formula; symmetry; case; functional; specific surface energy [J/m²]
PN9S; P21/c; (110) surface; r2SCAN+rVV10; 0.1
HfVN₂; P6₃/mmc, hexagonal; (10-10)-oriented surface; r2SCAN; 1.5
NiRu₂Al₃; Cmmm, orthorhombic; (100)-oriented surface, no spin; r2SCAN; 2.5
CdIn₂S₄; Fd-3m, cubic; (311)-oriented surface; r2SCAN+rVV10; 0.7